Computed values

crystal  space group  system  theory  remark  result
antipolar Pbca Hf0.5Zr0.5O2 (201) slab in vacuum (8 cation layers)  -  orientation given in the axes of a 10.0 × 5.2 × 5.1 Å cell, Hf planes alternating with Zr planes, 3 H2O per surface, in-plane cell area 75 Å²  r²SCAN+rVV10  not checked against measurements; sensitive to the arrangement of H  effective coordination number in cation layer 1 (counted from the face with the higher vacuum level) 5.7; effective coordination number in cation layer 2 (counted from the face with the higher vacuum level) 6.8; effective coordination number in cation layer 3 (counted from the face with the higher vacuum level) 6.8; effective coordination number in cation layer 4 (counted from the face with the higher vacuum level) 6.8; effective coordination number in cation layer 5 (counted from the face with the higher vacuum level) 6.8; effective coordination number in cation layer 6 (counted from the face with the higher vacuum level) 6.8
O vacancy with added Cl near the SiO2/Si3N4 interface  -  0.2 Å from interface 1 on the amorphous Si3N4 side  HSE06  one site in one model  net spin moment (charge state 0) 1 μB; length of the Cl atom's shortest bond, to Si (charge state 0) 2.022 Å; intrinsic atomic orbital (IAO) charge of the Cl atom (charge state 0) -0.25 e; largest Hirshfeld spin of one atom, on Si (charge state 0) 0.51 μB
monoclinic HfO2  P21/c  Si on Hf's site next to W on Hf's site, net spin 1 μB at charge +1 and 2 μB at charge 0, in a metastable form at charge +1  HSE06 + one-dimensional multiphonon theory  the carrier changes its orbital on the way; other routes probably dominate; such values missed their lab check badly, and real capture can be far faster  direct multiphonon capture cross-section at 300 K (electron capture at charge +1) 1.1e-22 cm²; direct multiphonon capture cross-section at 150 K (electron capture at charge +1) 4.3e-23 cm²; direct multiphonon capture cross-section at 450 K (electron capture at charge +1) 4.7e-22 cm²; direct multiphonon capture coefficient at 300 K (electron capture at charge +1) 1e-15 cm³/s; activation energy of the capture cross-section near 300 K (electron capture at charge +1) 0.07 eV
α-cristobalite SiO2(101) surface with 4.9 single silanol groups per nm²  -  band of the rock of CH3 bonded to Si (mixed with the symmetric Si-C stretch of CH3 bonded to Si; Si-O stretch of O bonded to C and Si; the 2nd highest in wavenumber of 3 such; 2 modes per cell) at the reacting site after the step O-H* + SiMe3(OMe) → O-SiMe2(OMe)* + CH4, simulation cell of 1.6 nm²  GGA-PBEsol  not checked against measurements; the product may have lower forms; rough, from few k-points  infrared intensity (per cell, summed over both in-plane directions) 75 km/mol
the reaction Mo(CH2CHCH2)Cp(CO)2(g) + 1/5 NH3(g) → Mo(s) + 13/5 CH2CCH2(g) + 1/5 HCN(g) + 2 CO(g)  -  -  ωB97M(2) with measured sublimation enthalpies  the same calculation in ωB97M-V missed its lab check  reaction enthalpy at 298 K 5.08 eV
the aqueous cleavage of the Al-O bond of Al(OH)2(H2O)-OSi(OH)3 (a cluster model of a silicate of Al) by H3PO4  -  3 further explicit waters, etchant at 1 mol/L, an alternative to the lowest path found, a path on which the metal first binds the new group  r²SCAN-D4/SMD//B3LYP-D4  this method missed its lab check; the metal has fewer neighbors than in many solids, so may react far more easily than its film; the metal may hold too few waters; ωB97M-V's barriers on metals are below measured ones; forms with a further bridge, which can be much lower, were left out  Gibbs energy barrier at 25 °C (largest rise from the reactants or any minimum reached first) 44.3 kJ/mol
near-interface V_Si at SiO2/4H-SiC(1-100)  -  1.1 Å into 4H-SiC from interface 2, site bonded to 3 C + 1 O  TASK  one site in one model; includes a wider rearrangement of the stack; its rebonding leaves an atom further out short of a bond; not converged with the cell's size; a broken-symmetry spin state; the same calculation in HSE06 missed its lab check  transition level above valence band of 4H-SiC (-2/-3) 2.48 eV
amorphous Al2O3 on amorphous InGa3Zn2O8  -  O atom (bonded to 1 O at 1.46 Å and 2 Al at 1.87 to 1.90 Å; bonded to the added O; 3.4 Å into the amorphous Al2O3 from the interface) at interstitial O (charge 0; 2.9 Å into the amorphous Al2O3 from the interface) in a stack  r²SCAN ΔSCF on HSE06 geometries  atoms' shifts narrowly missed their lab check; one small model of the interface; includes a wider rearrangement of the stack; a final state kept from drawing electrons into an empty level  core-level O 1s binding-energy shift (relative to the mean line inside the amorphous Al2O3 without the defect) 2.03 eV
RuO4 adsorbed on bare GaAs(110)  -  coverage 0.74 per nm², intact  r²SCAN+rVV10 in VASP  this method missed its lab check; partly dissociated, with a bond stretched by over 18%; a bond of the surface opens  adsorption energy (negative if bound) -2.59 eV
single S_ad on clean NiSi(010) (standard Pnma setting, b shorter than a and c)  -  -  transition-state theory on r²SCAN+rVV10  this method missed its lab check on barriers; probably depends on the cell's size; the thin slab distorts; the surface is metastable, as it has a lower form  rate per path of hopping in the second easiest direction (25 °C) 3.2e-14 s⁻¹; rate per path of hopping in the second easiest direction (100 °C) 6e-09 s⁻¹; rate per path of hopping in the second easiest direction (250 °C) 0.0061 s⁻¹; rate per path of hopping in the second easiest direction (400 °C) 13 s⁻¹
the reaction CH3CH2NH2* → CH2CH2NH2* + H* on Co/Si-terminated CoSi2(110)  -  -  RPBE//rev-vdW-DF2  not checked against measurements  reaction energy (each species adsorbed separately) 0.24 eV
Al(C2H5)2F* → Al(C2H5)F* + C2H5* on Al-terminated Ni2Al3(10-11)  -  -  RPBE//rev-vdW-DF2  this method puts whole depositions too far uphill  reaction energy (each species adsorbed separately) -0.34 eV
decomposition of surface-bound SiCl2I2 to surface-bound SiClI2 and Cl on Si-terminated ZrSi2(021) (c < a < b)  -  -  RPBE//rev-vdW-DF2  not checked against measurements  reaction energy (each species adsorbed separately) -1.33 eV
oxygen vacancy near the interface between amorphous Al2O3 and ZnO(11-20)  -  z = 2.3 Å into a-Al2O3 (z = 0 at interface 2), bonding neighbors: 3 Al  HSE06  one site in one model  net spin moment (charge state +1) 1 μB; shortest distance across the vacancy, Al-Al (charge state +1) 3.31 Å; largest Hirshfeld spin of one atom, on Al (charge state +1) 0.34 μB
homogeneous gas reaction in which PtH(CH3)(CO)2 and BH3 swap ligands to yield PtH2(CO)2 and BH2CH3  -  -  transition-state theory with Eckart tunneling on ωB97M-V//ωB97X-D3(BJ)  not checked against measurements; overstated, as the saddle lies below the reactants  log10 of the rate constant in cm³ molecule⁻¹ s⁻¹ (100 °C, high-pressure limit) -14.4; log10 of the rate constant in cm³ molecule⁻¹ s⁻¹ (200 °C, high-pressure limit) -14.2; log10 of the rate constant in cm³ molecule⁻¹ s⁻¹ (300 °C, high-pressure limit) -14.0; log10 of the rate constant in cm³ molecule⁻¹ s⁻¹ (400 °C, high-pressure limit) -13.9
niobium trialuminide  I4/mmm, tetragonal  Cl bound to the Al vacancy, energetically preferred site on the aluminum sublattice, chlorine adjacent to 4 Nb and 8 Al  r²SCAN  -  vibrational energy ħω of Cl in the fixed host (lowest of three modes) 17 meV; vibrational energy ħω of Cl in the fixed host (middle of three modes) 22 meV; vibrational energy ħω of Cl in the fixed host (highest of three modes) 22 meV